Relaxed structures from a DFT study of interstitial H near the interface of ZrO2/SiO2 on Si(001)

They can include metastable forms and reference structures, such as a clean host or a free molecule. Learned potentials proposed many of the starting structures, and made any amorphous part.

A periodic cell (H9O260Si244Zr66, charge -1), relaxed in HSE06:
579
Lattice="10.8885 10.8885 0 -10.8885 10.8885 0 1.0815 -0.3679 38.1182" pbc="T T T"
O -8.033 13.609 0.191
O 2.852 13.613 0.205
O -2.574 18.988 0.234
O -2.571 8.107 0.267
Si -1.422 9.254 0.306
Si -6.856 14.732 0.309
Si 4.028 14.738 0.329
Si -1.445 20.155 0.275
Si 1.597 1.717 0.436
Si 2.006 7.039 0.391
Si 1.988 17.943 0.392
Si -3.687 6.964 0.543
Si -6.784 9.379 0.459
Si 4.095 9.387 0.459
Si 1.584 12.626 0.457
Si 7.489 12.663 0.548
Si -3.71 17.863 0.509
Si -1.723 3.558 0.63
Si -3.384 12.676 0.599
Si -1.717 14.457 0.654
Si 0.245 8.128 1.577
Si -8.063 10.935 1.648
Si 0.23 19.04 1.564
Si 3.022 5.449 1.741
Si -2.41 10.897 1.745
Si 2.814 10.939 1.651
Si 8.461 10.901 1.724
Si -5.22 13.658 1.685
Si 5.672 13.651 1.674
Si 3.009 16.35 1.742
Si -2.581 5.366 1.833
Si -5.259 8.185 1.785
Si 5.623 8.19 1.779
Si -2.599 16.273 1.817
Si 0.092 2.748 1.868
Si 0.091 13.649 1.899
Si -1.104 6.777 3.025
Si -9.37 9.528 3.02
Si 1.521 9.522 3.027
Si -6.621 12.258 3.004
Si 4.265 12.26 3.002
Si -1.115 17.68 3.011
Si 1.55 4.145 3.085
Si -3.859 9.564 3.078
Si 7.024 9.568 3.071
Si 1.552 15.046 3.101
Si -1.119 1.282 3.204
Si -3.97 4.087 3.181
Si -6.561 6.793 3.154
Si 4.332 6.791 3.152
Si -1.114 12.172 3.226
Si -3.972 14.989 3.182
Si -7.989 8.185 4.41
Si -2.488 8.151 4.395
Si 2.905 8.181 4.414
Si -5.265 10.908 4.412
Si 5.62 10.909 4.41
Si -7.969 13.618 4.398
Si 2.923 13.622 4.403
Si -2.492 19.048 4.392
Si -2.546 2.695 4.461
Si 0.209 5.473 4.466
Si -10.645 10.829 4.512
Si 0.248 10.823 4.523
Si -2.55 13.591 4.464
Si 0.198 16.376 4.463
Si -5.256 5.452 4.555
Si -5.255 16.346 4.561
Si -1.162 4.078 5.797
Si 4.241 4.071 5.826
Si -3.84 6.821 5.823
Si 1.561 6.832 5.805
Si 7.049 6.827 5.825
Si -6.612 9.535 5.785
Si -1.16 9.483 5.822
Si 4.279 9.534 5.786
Si -3.916 12.244 5.807
Si 1.6 12.25 5.81
Si 6.975 12.242 5.806
Si -9.293 12.25 5.806
Si -1.165 14.974 5.796
Si 4.245 14.96 5.83
Si 1.557 17.728 5.804
Si -1.159 20.378 5.817
Si -2.535 10.874 7.137
Si 8.357 10.876 7.138
Si 0.206 2.716 7.156
Si -2.503 5.436 7.187
Si 2.902 5.46 7.161
Si 0.199 8.144 7.191
Si -5.236 8.179 7.158
Si 5.655 8.181 7.162
Si -7.947 10.898 7.182
Si 2.945 10.896 7.185
Si -5.263 13.608 7.165
Si 0.206 13.608 7.153
Si 5.632 13.608 7.167
Si -2.505 16.329 7.188
Si 2.901 16.353 7.158
Si 0.198 19.041 7.191
Si -1.178 1.351 8.501
Si -3.893 4.071 8.525
Si 1.553 4.102 8.516
Si -6.601 6.8 8.514
Si 4.288 6.798 8.514
Si -9.325 9.522 8.524
Si -3.871 9.534 8.525
Si 1.565 9.517 8.521
Si 7.023 9.535 8.525
Si -1.18 12.239 8.495
Si -6.586 12.256 8.549
Si 4.308 12.257 8.549
Si -3.899 14.961 8.52
Si 1.553 14.994 8.511
Si -1.152 6.793 8.563
Si -1.152 17.687 8.56
Si 0.161 10.856 9.848
Si 2.944 2.772 9.867
Si -5.247 5.437 9.886
Si 0.203 5.427 9.914
Si 5.639 5.435 9.886
Si -7.943 8.172 9.883
Si -2.531 8.164 9.903
Si 2.946 8.168 9.883
Si 8.361 8.167 9.905
Si -5.205 10.9 9.895
Si 5.691 10.901 9.894
Si 11.051 10.86 9.857
Si -2.55 13.584 9.875
Si 8.346 13.586 9.884
Si 2.946 13.665 9.859
Si 0.203 16.321 9.908
Si 1.553 1.368 11.107
Si 1.554 12.257 11.089
Si -1.204 4.071 11.232
Si -3.907 6.803 11.248
Si 1.58 6.806 11.244
Si 6.982 6.804 11.243
Si -6.54 9.522 11.229
Si 4.354 9.52 11.22
Si -1.214 14.963 11.214
Si 1.579 17.7 11.241
Si 4.309 4.094 11.298
Si -1.19 9.526 11.286
Si 9.701 9.528 11.291
Si -3.87 12.235 11.311
Si 7.023 12.235 11.313
Si 4.31 14.985 11.295
Si -7.93 10.959 12.435
Si 2.965 10.965 12.413
Si 0.162 13.53 12.447
Si 0.172 2.641 12.476
Si -2.556 5.451 12.606
Si 2.96 5.504 12.636
Si 0.211 8.159 12.6
Si -2.559 16.338 12.598
Si 2.959 16.397 12.63
Si 0.215 19.05 12.605
Si -5.212 8.168 12.664
Si 5.68 8.166 12.659
Si -2.565 10.836 12.72
Si 8.327 10.838 12.726
Si -5.218 13.608 12.685
Si 5.671 13.609 12.681
Si 1.667 9.594 13.749
Si 1.519 14.92 13.716
Si 1.533 4.032 13.75
Si -9.228 9.588 13.78
Si -1.111 12.2 13.944
Si 4.27 12.192 13.944
Si -1.162 6.806 13.962
Si -6.615 12.192 13.955
Si 9.78 12.193 13.966
Si -1.167 17.693 13.951
Si -6.642 6.912 14.081
Si 4.256 6.906 14.076
Si -3.881 15 14.054
Si 7.007 14.995 14.054
Si -3.884 9.464 14.182
Si 7.002 9.465 14.177
Si 2.624 2.506 15.112
Si 0.036 5.166 15.1
Si 2.61 13.399 15.077
Si 0.038 16.055 15.081
Si 0.558 0.167 15.204
Si -2.175 2.947 15.229
Si 3.277 8.765 15.223
Si 5.092 10.392 15.245
Si 0.558 11.06 15.166
Si -2.17 13.84 15.217
Si -5.04 5.752 15.342
Si -7.608 8.772 15.255
Si -5.789 10.394 15.254
Si 5.854 5.753 15.357
Si -2.647 7.83 15.51
Si 8.243 7.834 15.498
O 1.556 1.384 15.617
O 1.555 12.271 15.611
O -1.061 4.069 15.688
O -1.053 14.958 15.678
O -3.831 6.751 15.787
O 7.062 6.756 15.799
H 0.814 5.791 16.191
H 0.829 16.681 16.162
O 3.031 14.228 16.406
O 3.049 3.276 16.473
O 0.306 10.223 16.553
H 5.365 10.82 16.646
O -2.719 13.075 16.55
O 8.165 13.07 16.562
O 0.34 21.144 16.618
O 2.49 8.641 16.683
H -5.509 10.824 16.653
O 5.122 16.274 16.749
O 2.516 19.56 16.73
O 5.13 5.379 16.763
O -1.989 8.073 17.002
O -1.962 18.988 16.973
Si 1.284 9.348 17.53
Si 1.314 20.263 17.594
O -4.422 14.407 17.946
O 6.474 14.429 17.94
Si 2.58 3.362 18.022
O -0.85 5.912 18.041
Si 2.572 14.281 17.957
O -0.842 16.821 18.008
O 1.066 3.982 18.115
Si -3.022 13.603 18.053
Si 7.861 13.601 18.064
O 1.063 14.896 18.087
Si 5.314 4.628 18.177
Si -1.091 7.5 18.244
O 0.348 8.233 18.221
Si 5.312 15.525 18.16
Si -1.084 18.408 18.226
O 0.357 19.139 18.248
O -1.663 3.478 18.52
O 2.622 12.789 18.539
O -1.666 14.39 18.504
O 3.82 15.079 18.643
O 3.825 4.193 18.672
Si -0.387 4.493 18.693
O 1.953 10.263 18.675
O -8.254 12.789 18.677
Si -0.389 15.404 18.668
O -8.892 10.259 18.762
O -3.377 12.394 19.033
O 7.47 12.408 19.05
O 5.942 5.549 19.345
O -4.965 5.57 19.329
Si 2.049 11.647 19.506
Si -8.818 11.629 19.641
O -1.817 7.763 19.692
O -1.85 18.646 19.655
O 0.56 12.134 19.937
O 0.556 1.191 20.018
O -4.228 10.103 20.039
O 6.623 10.11 20.046
O -0.171 15.63 20.239
O -0.173 4.719 20.264
Si -3.337 11.444 20.331
Si 7.518 11.443 20.338
O -1.749 11.124 20.53
O 9.103 11.116 20.526
Si -4.519 5.21 20.849
O 2.969 11.48 20.814
Si -4.511 16.095 20.87
O -7.949 11.475 20.983
O -3.072 4.57 21.116
Si -0.486 11.91 21.128
O -3.065 15.436 21.132
Si -0.528 0.986 21.173
Si -1.661 7.997 21.298
Si -1.656 18.892 21.255
Zr -4.907 8.831 21.372
Zr 5.962 8.83 21.386
O -5.602 15.078 21.531
O 5.289 15.051 21.484
O -4.542 6.675 21.55
O 6.384 6.675 21.559
O -0.458 19.826 21.608
O 3.224 5.756 21.746
O 4.11 8.208 21.662
O -0.516 8.967 21.72
O -3.805 12.104 21.714
O 7.066 12.102 21.733
O 3.273 16.66 21.731
Zr -1.184 4.425 21.876
O -0.855 13.293 21.942
Zr -1.171 15.339 21.861
O -0.888 2.386 21.96
O -6.751 8.25 21.952
O -1.532 6.584 22.14
O -3.031 8.563 22.065
O 7.892 8.577 22.061
O -1.525 17.481 22.11
O 2.87 14.045 22.173
Si 3.902 15.265 22.249
O 2.876 3.169 22.3
Si 3.904 4.403 22.309
O 1.57 7.73 22.252
O 1.563 18.569 22.252
Si 3.055 7.227 22.387
O 0.209 11.187 22.405
O 10.959 11.137 22.488
Si 3.034 18.074 22.462
O -5.534 10.307 22.649
O 5.35 10.291 22.678
Zr 3.19 11.944 22.714
Zr -7.688 11.952 22.919
O 0.375 4.732 23.197
Zr 0.753 9.278 23.213
O 0.418 15.638 23.196
Zr 0.704 20.106 23.209
Zr -3.314 6.639 23.383
O -8.302 9.962 23.427
O 2.674 10.029 23.383
Zr -3.284 17.57 23.366
Zr 6.591 11.746 23.644
Zr -4.342 11.77 23.614
O -5.961 12.883 23.649
O 4.852 12.794 23.685
O 1.584 1.793 23.814
O 1.674 12.677 23.799
O 3.868 4.67 23.947
O -4.425 5.025 23.915
O 3.864 15.468 23.902
O -4.398 16.003 23.944
O -2.042 4.882 23.996
O 3.42 7.289 24.042
O -2.011 15.737 23.963
Zr -0.466 1.532 24.109
O -5.005 7.624 24.108
O 5.915 7.682 24.094
Zr -0.413 12.416 24.073
O -2.459 12.854 24.105
O 8.408 12.909 24.114
O 3.368 18.078 24.119
Zr -6.441 9.2 24.221
Zr 1.883 14.684 24.239
Zr 1.876 3.812 24.252
Zr 4.474 9.288 24.343
Zr -0.451 6.065 24.697
Zr -0.41 16.892 24.74
O -2.157 7.475 24.802
O 0.579 7.914 24.78
O 0.58 18.716 24.753
O -0.136 10.63 24.876
O 10.541 10.601 24.915
O -2.115 18.29 24.855
O 6.388 10.15 24.973
O -4.653 10.151 24.955
Zr 5.033 6.026 25.087
Zr -3.36 14.505 25.061
Zr 7.51 14.532 25.143
Zr 5.036 16.823 25.083
O -7.144 11.291 25.229
O 0.146 3.056 25.388
O 1.394 5.517 25.403
O 3.946 11.108 25.389
O 0.157 13.907 25.361
O 1.418 16.364 25.483
O 6.567 12.582 25.641
O -4.33 12.594 25.652
Zr 4.542 13.113 25.871
O 2.745 3.021 25.995
O 2.716 13.918 25.997
O 5.6 14.919 26.033
O -5.238 15.017 25.992
Zr 2.079 7.32 26.107
O 3.655 8.694 26.117
O -7.201 8.751 26.098
Zr 2.139 18.182 26.138
Zr -6.271 13.166 26.152
O -4.159 6.311 26.412
O 6.643 6.416 26.542
O -2.234 9.79 26.541
O -1.039 6.063 26.588
O -1.003 16.848 26.649
O 3.775 16.928 26.628
O 3.706 6.081 26.656
Zr -2.522 7.636 26.837
Zr -4.052 10.637 26.825
O 8.447 9.61 26.907
Zr 6.705 10.722 26.93
Zr -2.447 18.303 26.867
O 1.45 0.758 27.025
O -2.871 3.798 27.029
Zr -0.293 10.325 26.959
Zr -7.87 10.449 26.983
Zr 10.433 10.386 26.967
O -2.85 14.599 26.95
O 1.246 20.003 26.997
O 1.618 11.614 27.058
O 1.439 9.101 27.157
Zr 3.204 10.399 27.206
O -0.859 12.277 27.214
O 9.915 12.323 27.186
Zr 0.985 2.705 27.276
Zr 1.012 13.533 27.291
O -6.084 11.534 27.515
O 4.725 11.998 27.591
O -4.312 8.845 27.715
O 5.604 9.325 27.847
Zr -4.383 15.675 27.94
Zr -4.301 5.026 28.02
O 1.449 6.596 28.027
O -0.82 8.104 28.01
O -5.811 14.056 28.151
O 1.919 17.746 28.165
O -0.845 18.736 28.173
O -0.433 3.951 28.283
O -3.526 11.927 28.312
O 7.286 12.117 28.285
O -0.474 14.778 28.327
Zr -1.98 2.537 28.54
O 2.341 3.74 28.459
Zr -1.961 13.343 28.514
O 2.255 14.69 28.455
Zr 3.186 5.62 28.638
O -2.696 6.244 28.584
O 4.954 14.778 28.607
Zr 3.455 16.357 28.646
O -2.77 16.924 28.595
Zr -0.71 5.954 28.694
Zr -0.844 16.707 28.916
O 5.223 6.089 28.995
O -5.62 6.496 28.971
O -8.047 9.644 28.979
O 10.624 10.297 29.039
O -0.155 10.336 29.054
Zr 0.898 19.378 29.113
H 3.304 7.551 29.232
Zr 0.962 8.562 29.199
O 2.906 9.922 29.215
Zr 5.385 8.111 29.443
Zr -5.206 12.564 29.386
Zr 5.645 12.892 29.413
O 0.911 1.886 29.519
O -3.605 14.301 29.52
Zr -5.075 8.386 29.561
O 0.889 12.798 29.551
O 7.34 14.414 29.575
O -5.461 10.489 29.909
O -7.149 12.369 30.035
O 3.715 12.63 30.074
O 5.569 10.99 30.187
O 0.157 7.033 30.251
O 7.119 8.206 30.342
O 0.254 17.825 30.285
Zr 2.37 2.955 30.369
O 9.269 12.749 30.409
O -1.644 12.76 30.428
Zr 2.292 13.953 30.38
O 2.839 5.093 30.521
O 2.878 16.059 30.527
O -3.489 8.214 30.589
Zr -7.354 10.338 30.68
Zr 10.871 11.392 30.729
Zr 3.809 10.64 30.836
Zr 0.044 11.388 30.785
O -1.349 15.563 30.939
O -1.29 4.596 30.956
O 1.027 20.279 31.02
O -6.465 8.498 31.086
O 0.884 9.39 31.118
O 4.516 8.663 31.152
O -5.024 13.367 31.418
O 5.834 13.619 31.468
Zr -2.973 14.139 31.53
Zr 7.942 14.219 31.582
O 1.959 0.896 31.781
O 1.935 11.817 31.833
O 1.111 3.663 31.893
Si 7.621 8.452 31.863
O 1.024 14.681 31.884
O 9.134 7.967 32.047
Si -3.168 8.451 32.15
O 3.575 3.431 32.211
Si -0.257 4.48 32.166
Si -0.349 15.468 32.194
O -3.819 15.82 32.249
O -3.744 5.028 32.316
Zr 0.263 7.896 32.34
O 7.431 9.984 32.342
O 3.451 14.37 32.304
Zr 0.22 18.844 32.273
O 2.447 7.253 32.42
O -1.715 7.891 32.441
O 9.861 10.959 32.422
O -3.399 10.009 32.488
O -0.984 11.04 32.49
O 2.395 18.17 32.468
Zr 2.564 5.213 32.635
Zr 2.467 16.155 32.644
O 7.828 12.624 32.745
Si -6.028 13.505 32.696
Si 4.798 13.612 32.706
O 0.393 5.828 32.764
O 6.566 7.607 32.844
O -3.047 12.648 32.823
O 0.268 16.809 32.83
O -7.684 9.886 32.89
O -4.36 7.662 33.001
O 3.221 9.923 32.985
Si 8.365 11.135 33.019
O 4.233 12.095 33.009
O 4.756 6.005 33.131
Si -2.459 11.184 33.115
O -6.634 12.054 33.11
Si 6.404 5.989 33.236
Zr -6.819 8.005 33.161
Zr 4.065 8.027 33.158
Si -8.139 11.411 33.169
Si 2.721 11.438 33.218
O 4.762 16.897 33.173
O -1.06 3.609 33.312
Si -4.486 6.01 33.322
O -1.117 14.55 33.318
O -5.445 14.214 34.048
O 5.405 14.258 34.076
O 0.192 19.642 34.098
O 0.311 8.711 34.159
O 1.919 0.817 34.491
O 1.906 11.744 34.538
O 2.452 5.234 34.599
O 8.171 10.956 34.648
O 2.406 16.162 34.606
O 7.184 5.883 34.67
O -2.623 10.991 34.737
O -3.708 5.883 34.752
Si -0.886 3.435 34.952
O 3.424 7.641 35.023
Si -0.91 14.374 34.962
O 3.409 18.562 35.029
O 0.635 2.897 35.336
O 0.615 13.834 35.333
O 8.819 13.355 35.434
O -1.668 18.377 35.445
O -1.279 4.888 35.537
O -1.611 7.45 35.487
O -2.084 13.415 35.483
O -1.288 15.828 35.545
Si -0.182 19.061 35.543
Si 1.967 1.956 35.649
O 3.494 2.544 35.551
Si 2.462 6.472 35.634
Si -0.121 8.127 35.586
O 3.48 13.459 35.572
Si -5.771 13.69 35.568
Si 5.105 13.713 35.588
Si 2.422 17.408 35.629
Si -2.405 6.058 35.707
Si 7.799 12.119 35.705
O -4.678 12.474 35.723
O 6.195 12.49 35.706
Si 1.945 12.898 35.677
Si -2.442 16.977 35.672
Si -3.067 12.153 35.761
O 0.918 17.941 35.909
O 0.954 6.981 35.952
O -0.076 9.203 36.836
O -5.451 14.679 36.831
O -0.132 20.129 36.802
O 5.435 14.691 36.854
O 1.892 1.233 37.102
O 2.89 5.894 37.098
O 1.856 12.18 37.13
O 2.828 16.82 37.095
O -3.03 5.998 37.207
O 8.142 11.653 37.214
O -3.084 16.926 37.167
O -2.734 11.682 37.264
H -0.15 3.64 37.434
H -5.051 9.584 37.37
H 5.827 9.593 37.37
H -0.144 14.514 37.449
O -6.787 7.882 38.108
O 4.095 7.888 38.107
